Crystal & Space group & Case & Method & Remark & Result \\
\hline
4H-SiC & - & 4H polytype, atom: Si with 4 C at 1.89 to 1.90 Å & r2SCAN ΔSCF & such values missed their lab check & Si 2p core-level binding energy shift relative to the average over Si sites in the perfect crystal 0.02 eV \\
amorphous Si3N4, surface groups: 4.3 NH2/nm² + 4.3 NH/nm² & - & reaction [C5H7O2]* + Hf(OiPr)4 → OiPr* + [C5H7O2]Hf(OiPr)3 (Hf(OiPr)4 = tetraisopropoxohafnium) at a full inhibitor layer of acetylacetone (enol) (bound by Hacac + NH2* → C5H7O2* + NH3; 3.4 per nm²), less one molecule per cell,, 1.16 nm² supercell & r2SCAN+rVV10 & not checked against measurements; its edge-sharing tetrahedra may be unusually reactive; one patch of a glass that a learned potential made; the slab has a lower form & TS energy relative to separated reactants 1.66 eV; reaction energy to the adsorbed products, relative to the separated reactants -0.73 eV; reaction energy between isolated reactants and isolated products -0.63 eV \\
first transition state in the aqueous cleavage of the Si-Si bond of SiH2-SiH2 in the ring SiH2(SiH2)5 (a cluster model of amorphous silicon) by water & - & 3 further explicit waters, in pure water, associative path; at this point: Si-O forms and 2 H transfers & B3LYP-D4/C-PCM & - & interatomic distance r(Si-Si) for the bond to the departing group 2.352 Å; magnitude of the imaginary wavenumber 414 cm-1; internuclear distance of the nascent Si–O bond 1.900 Å; forming bond–leaving group bond angle 91 ° \\
alpha-Al2O3 & R-3c & W on Al's site, in its lowest form at each charge & r2SCAN meta-GGA & not checked against measurements & V_rel (q = +1, EF = VBM) 8.9 Å3; relaxation volume in charge state +1 with the Fermi level at the conduction band minimum 16.9 Å3 \\
amorphous indium gallium zinc oxide with an atomic ratio of In:Ga:Zn = 1:3:6 & - & Ga atom (neighbours O at 1.91, 1.92 and 1.93 Å; H at 1.73 Å; nearest metal Zn at 2.61 Å; 1.73 Å from the defect) with the most spin in its sphere at an O vacancy holding one H (charge 0; as H on metal; the missing O was bonded to 2 Ga and 1 Zn; nearest metals Ga at 1.8 Å, Zn at 2.0 Å, Ga at 2.4 Å, Zn at 2.5 Å and Zn at 3.1 Å) & r2SCAN meta-GGA & not checked against measurements; a learned potential made the glass; it may ionize in a larger cell; this method's Ga and In couplings were 30 to 70% too small in two measured radicals; the isotropic part lacks core polarization; this form is never the stable one in HSE06 & ⁶⁹Ga Fermi-contact hyperfine constant 1021 MHz; smallest-magnitude ⁶⁹Ga A-tensor principal value 965 MHz; ⁶⁹Ga hyperfine tensor eigenvalue of second-largest magnitude 967 MHz; largest-magnitude principal value of the ⁶⁹Ga hyperfine tensor 1131 MHz \\
Rh(111)-adsorbed Rh(CF3C(O)CC(CF3)O)(CO)2 & - & - & optB88-vdW//rev-vdW-DF2 & the same calculation in rev-vdW-DF2 missed its lab check & formation energy with Rh(s), CH4(g), H2O(g), HF(g) and H2(g) as reference species 11.03 eV \\
*CHNH2 → *CNH2 + *H over Ni(111) & - & - & r2SCAN+rVV10//rev-vdW-DF2 & the same calculation in rev-vdW-DF2 missed its lab check & Ea from the adsorbed reactant 0.25 eV \\
Hf0.5Zr0.5O2 (polar orthorhombic Pca2₁) doped with Mg on 3.12% of the cation sublattice and charge-balanced by vacancies on 1.56% of O sites & - & (111) film, +3% biaxial strain, Zr16Hf15MgO63 SQS cell, homogeneous polarization switching with polar and spacer layers interchanged & DFT-LDA & not checked against measurements & E_reversed − E_initial (dopants fixed in place) 12.0 meV per formula unit; switched charge density along c divided by two (Ps) 44.1 μC cm⁻² \\
gaseous NiHBr & - & name: bromohydridonickel & PBE0-D3(BJ)//ωB97X-D3(BJ) & the singlet is spin-contaminated, so the true gap may differ much & triplet-to-singlet electronic energy change 0.52 eV \\
Ca + Ge system (two neutral atoms in free space) & - & lowest-energy state found, separate α and β spatial orbitals & scalar-relativistic CCSD(T) & unlike r2SCAN's & number of spin-up minus spin-down electrons with the atoms 0.5 Å apart 2; number of spin-up minus spin-down electrons with the atoms 0.9 Å apart 0.00 \\
gas-phase reaction Ta(iPr)F4 → TaHF4 + propene & - & - & ωB97M-V//PBE0-D3(BJ) & not checked against measurements & enthalpy of activation at 298 K (one step) 134.7 kJ/mol; Δ‡G (one step, 298 K, 1 bar) 140 kJ/mol; Δ‡G (one step, 500 K, 1 bar) 144 kJ/mol; Δ‡G (one step, 700 K, 1 bar) 148 kJ/mol \\
polar orthorhombic (Pca21) ZrO2 with Y on 12.5% of the cation sites and F on 6.25% of the anion sites & - & stress-free, one quasi-random Zr28Y4O60F4 cell, uniform polarization reversal with oxygen crossing the cation planes, through Pbcm & r2SCAN+rVV10 & - & mean anion shift relative to the cation sublattice 0.726 Å; path-averaged effective charge of an anion -1.88 e \\
amorphous indium gallium zinc oxide with an atomic ratio of In:Ga:Zn = 5:1:6 & - & Zn atom (bonded to 4 O; 3.28 Å from the defect) at interstitial H (charge -1; as H on metal; nearest metals In at 1.9 Å, Zn at 1.9 Å, Zn at 2.4 Å, In at 2.5 Å and Ga at 3.2 Å) & r2SCAN meta-GGA & not checked against measurements; a learned potential made the glass; usually not the lowest form at this charge; without the cell's charged background, about 0.2 eV higher per unit of positive charge; with the core hole its sign may differ & initial-state Zn 1s binding energy relative to the average for zinc in the defect-free film -0.29 eV; change in the atom's initial-state Zn 1s binding energy on introducing the defect -0.11 eV \\
amorphous indium gallium zinc oxide with an atomic ratio of In:Ga:Zn = 3:1:2 & - & O atom (bonded to 2 In and 2 Zn; 2.48 Å from the defect) at an O vacancy holding one H (charge -1; as H on metal; the missing O was bonded to 2 In, 1 Ga and 1 Zn; nearest metals Ga at 1.9 Å, Zn at 1.9 Å, In at 2.1 Å, In at 2.3 Å and In at 3.7 Å) & HSE06 on r2SCAN geometries & such values missed their lab check; a learned potential made the glass; metals trap two of the electrons, and in HSE06 such forms are almost never as stable as charge +1 & ¹⁷O QCC (C_Q) -2.59 MHz \\
clean InAs (110) facet & - & reaction Zn (adatom) + In (top layer) → Zn (top layer) + In (adatom) (an adatom's exchange into the top layer), 1.57 nm² surface cell & RPBE//r2SCAN+rVV10 & not checked against measurements & reaction energy -0.32 eV \\
β-Ga2O3 & - & oxygen monovacancy (V_O), threefold-coordinated O site with two octahedral Ga neighbors, +2 charge state, free-carrier scattering neglected, defect concentration 1 × 10²⁰ cm⁻³ & PBEsol (partly with r2SCAN force constants) + T-matrix and Boltzmann transport & the same calculation in r2SCAN missed its lab check on dopants that give free carriers; the defect's scattering is probably a little low; the longest shear waves are probably too slow; a lower structure may have been missed; this charge state may not be the stable one & ⟨τph-def⁻¹⟩ at 1 THz 2.7 ns⁻¹ \\